Calculated properties

amorphous TiO2, reaction Ti-O + H2O → Ti-OH + H-O of one molecule with one Ti-O bond, at one 1.92 Å bond picked as typical, with the attacked Ti bonded to 6 O, and the leaving O to 3 Ti at angles of 97° and 155° to the bond, at the transition state; r2SCAN+rVV10 (remark: a learned potential made the glass; other bonds change too; the attacked bond doesn't fully break; a higher saddle may lie on the way); distance from the attacked Ti to the leaving O: 2.45 Å; distance from the attacked Ti to the molecule's O: 2.04 Å; distance from the molecule's O to the transferred H: 1.26 Å; distance from the leaving O to the transferred H: 1.11 Å
SrTiO₃ (amorphous), reaction Ti-O + H2O → Ti-OH + H-O of one molecule with one Ti-O bond, at one 1.78 Å bond picked as typical, with the attacked Ti bonded to 4 O, and the leaving O to 1 Ti and 3 Sr at angles of 99°, 108° and 133° to the bond, with the molecule beside it, before it reacts; r2SCAN+rVV10 (remark: a learned potential made the glass; other bonds change too); distance from the attacked Ti to the leaving O: 1.77 Å; distance from the attacked Ti to the molecule's O: 3.73 Å; distance from the molecule's O to the transferred H: 1.01 Å; distance from the leaving O to the transferred H: 2.94 Å
TiSi₂O₆ (amorphous), reaction Ti-O + H2O → Ti-OH + H-O of one molecule with one Ti-O bond, at one 2.18 Å bond picked for a low transition state and for a low product, with the attacked Ti bonded to 6 O, and the leaving O to 3 Ti at angles of 92° and 98° to the bond, in the product; r2SCAN+rVV10 (remark: a learned potential made the glass; other bonds change too); distance from the attacked Ti to the leaving O: 3.61 Å; distance from the attacked Ti to the molecule's O: 2.03 Å; distance from the molecule's O to the transferred H: 3.56 Å; distance from the leaving O to the transferred H: 0.98 Å